CrYGeO₅ in Pbam was studied in r2SCAN+U, where its 1D u_rms(Y) at 298 K equals 0.062 Å, its 1D u_rms(Cr) at 298 K equals 0.054 Å, its 1D u_rms(Ge) at 298 K equals 0.054 Å and its 1D u_rms(O) at 298 K equals 0.074 Å.

HgCu₂SiTe₂Se₂ in C2 was studied in r2SCAN+rVV10, where its 1D u_rms(Cu) at 298 K equals 0.137 Å, its 1D u_rms(Hg) at 298 K equals 0.154 Å, its 1D u_rms(Si) at 298 K equals 0.099 Å, its 1D u_rms(Te) at 298 K equals 0.108 Å and its 1D u_rms(Se) at 298 K equals 0.109 Å.

VCoAs in Pnma was studied in r2SCAN, where its 1D u_rms(V) at 298 K equals 0.066 Å, its 1D u_rms(Co) at 298 K equals 0.061 Å and its 1D u_rms(As) at 298 K equals 0.058 Å.

Na2Zn(SO4)2·4H2O in P21/c was studied in r2SCAN, where its 1D u_rms(Na) at 298 K equals 0.128 Å, its 1D u_rms(Zn) at 298 K equals 0.107 Å, its 1D u_rms(H) at 298 K equals 0.175 Å, its 1D u_rms(S) at 298 K equals 0.097 Å and its 1D u_rms(O) at 298 K equals 0.127 Å.

Within r2SCAN+U, Ni3TeO6 in R3 is found to have a 1D u_rms(Ni) at 298 K of 0.064 Å, a 1D u_rms(Te) at 298 K of 0.051 Å and a 1D u_rms(O) at 298 K of 0.069 Å.

Within r2SCAN+U, SnCrO₄ in P2₁/c is found to have a 1D u_rms(Cr) at 298 K of 0.057 Å, a 1D u_rms(Sn) at 298 K of 0.057 Å and a 1D u_rms(O) at 298 K of 0.071 Å.

BaGaSb in P3m1 was studied in r2SCAN+rVV10, where its 1D u_rms(Ba) at 298 K equals 0.110 Å, its 1D u_rms(Ga) at 298 K equals 0.110 Å and its 1D u_rms(Sb) at 298 K equals 0.106 Å.

Within r2SCAN, Mn₂Zr in P6₃/mmc is found to have a 1D u_rms(Zr) at 298 K of 0.067 Å and a 1D u_rms(Mn) at 298 K of 0.072 Å.

Within r2SCAN, Ra2MgMoO6 in Fm-3m is found to have a 1D u_rms(Ra) at 298 K of 0.072 Å, a 1D u_rms(Mg) at 298 K of 0.082 Å, a 1D u_rms(Mo) at 298 K of 0.056 Å and a 1D u_rms(O) at 298 K of 0.079 Å.

MgSrSi in Pnma was studied in r2SCAN, where its 1D u_rms(Sr) at 298 K equals 0.100 Å, its 1D u_rms(Mg) at 298 K equals 0.103 Å and its 1D u_rms(Si) at 298 K equals 0.093 Å.

Within r2SCAN+rVV10, Hg₂GeO₄ in Fddd is found to have a 1D u_rms(Hg) at 298 K of 0.107 Å, a 1D u_rms(Ge) at 298 K of 0.092 Å and a 1D u_rms(O) at 298 K of 0.118 Å.

ordered Ge₀.₇₅Si₀.₂₅ in P-4m2 was studied in r2SCAN, where its 1D u_rms(Ge) at 298 K equals 0.082 Å and its 1D u_rms(Si) at 298 K equals 0.082 Å.

Th₂N₂S in P-3m1 was studied in r2SCAN, where its 1D u_rms(Th) at 298 K equals 0.060 Å, its 1D u_rms(N) at 298 K equals 0.075 Å and its 1D u_rms(S) at 298 K equals 0.081 Å.

Zn₂Sr₂O₂TeSe in P3m1 was studied in r2SCAN, where its 1D u_rms(Sr) at 298 K equals 0.099 Å, its 1D u_rms(Zn) at 298 K equals 0.108 Å, its 1D u_rms(O) at 298 K equals 0.101 Å, its 1D u_rms(Te) at 298 K equals 0.099 Å and its 1D u_rms(Se) at 298 K equals 0.095 Å.

Within r2SCAN, BiLa₆O₁₂ in R-3 is found to have a 1D u_rms(La) at 298 K of 0.077 Å, a 1D u_rms(Bi) at 298 K of 0.063 Å and a 1D u_rms(O) at 298 K of 0.094 Å.

chromium difluoride dioxide (CrO₂F₂) in P2₁/c was studied in r2SCAN+rVV10, where its 1D u_rms(Cr) at 298 K equals 0.116 Å, its 1D u_rms(O) at 298 K equals 0.153 Å and its 1D u_rms(F) at 298 K equals 0.132 Å.

RuGdO₄ in P-1 was studied in r2SCAN, where its 1D u_rms(Gd) at 298 K equals 0.070 Å, its 1D u_rms(Ru) at 298 K equals 0.056 Å and its 1D u_rms(O) at 298 K equals 0.081 Å.

GaSr₆N₅ in P6₃/mcm was studied in r2SCAN, where its 1D u_rms(Sr) at 298 K equals 0.095 Å, its 1D u_rms(Ga) at 298 K equals 0.079 Å and its 1D u_rms(N) at 298 K equals 0.103 Å.

Sr6HoSc(BO3)6 in R-3 was studied in r2SCAN, where its 1D u_rms(Sr) at 298 K equals 0.086 Å, its 1D u_rms(Ho) at 298 K equals 0.072 Å, its 1D u_rms(Sc) at 298 K equals 0.069 Å, its 1D u_rms(B) at 298 K equals 0.078 Å and its 1D u_rms(O) at 298 K equals 0.096 Å.

Within r2SCAN+rVV10, Ag3VSeS3 in R3m is found to have a 1D u_rms(Ag) at 298 K of 0.196 Å, a 1D u_rms(V) at 298 K of 0.120 Å, a 1D u_rms(Se) at 298 K of 0.160 Å and a 1D u_rms(S) at 298 K of 0.155 Å.

Li₂B₂O₈H₄ in P2₁/c was studied in r2SCAN+rVV10, where its 1D u_rms(Li) at 298 K equals 0.123 Å, its 1D u_rms(H) at 298 K equals 0.159 Å, its 1D u_rms(B) at 298 K equals 0.091 Å and its 1D u_rms(O) at 298 K equals 0.102 Å.

yttrium zirconate (Y₂Zr₂O₇) in Fd-3m was studied in r2SCAN, where its 1D u_rms(Y) at 298 K equals 0.095 Å, its 1D u_rms(Zr) at 298 K equals 0.063 Å and its 1D u_rms(O) at 298 K equals 0.088 Å.

Within r2SCAN+rVV10, ZrP2S7 in Fddd is found to have a 1D u_rms(Zr) at 298 K of 0.098 Å, a 1D u_rms(P) at 298 K of 0.105 Å and a 1D u_rms(S) at 298 K of 0.119 Å.

Within r2SCAN, Ta₄MnS₈ in P6₃/mmc is found to have a 1D u_rms(Mn) at 298 K of 0.091 Å, a 1D u_rms(Ta) at 298 K of 0.066 Å and a 1D u_rms(S) at 298 K of 0.074 Å.

Within r2SCAN, ZnAl2Se4 in Fd-3m is found to have a 1D u_rms(Zn) at 298 K of 0.099 Å, a 1D u_rms(Al) at 298 K of 0.095 Å and a 1D u_rms(Se) at 298 K of 0.083 Å.

Within r2SCAN+rVV10, Zn₃(AsO₄)₂·8H₂O in C2/m is found to have a 1D u_rms(Zn) at 298 K of 0.094 Å, a 1D u_rms(H) at 298 K of 0.163 Å, a 1D u_rms(As) at 298 K of 0.078 Å and a 1D u_rms(O) at 298 K of 0.107 Å.

neodymium monotelluride (NdTe) in Fm-3m was studied in r2SCAN+rVV10, where its 1D u_rms(Nd) at 298 K equals 0.123 Å and its 1D u_rms(Te) at 298 K equals 0.105 Å.

KGaH4 in Pnma was studied in r2SCAN, where its 1D u_rms(K) at 298 K equals 0.187 Å, its 1D u_rms(Ga) at 298 K equals 0.169 Å and its 1D u_rms(H) at 298 K equals 0.255 Å.

BiCoRuO6 in P312 was studied in r2SCAN+U, where its 1D u_rms(Bi) at 298 K equals 0.074 Å, its 1D u_rms(Co) at 298 K equals 0.059 Å, its 1D u_rms(Ru) at 298 K equals 0.058 Å and its 1D u_rms(O) at 298 K equals 0.082 Å.

Within r2SCAN+rVV10, C₄H₈Cl₂CoO₂ in C2/c is found to have a 1D u_rms(Co) at 298 K of 0.118 Å, a 1D u_rms(H) at 298 K of 0.197 Å, a 1D u_rms(C) at 298 K of 0.136 Å, a 1D u_rms(O) at 298 K of 0.135 Å and a 1D u_rms(Cl) at 298 K of 0.134 Å.

YZr2F11 in Ibam was studied in r2SCAN, where its 1D u_rms(Y) at 298 K equals 0.067 Å, its 1D u_rms(Zr) at 298 K equals 0.064 Å and its 1D u_rms(F) at 298 K equals 0.133 Å.

Within r2SCAN+U, BaFeS₂O₈ in P-1 is found to have a 1D u_rms(Ba) at 298 K of 0.100 Å, a 1D u_rms(Fe) at 298 K of 0.092 Å, a 1D u_rms(S) at 298 K of 0.088 Å and a 1D u_rms(O) at 298 K of 0.118 Å.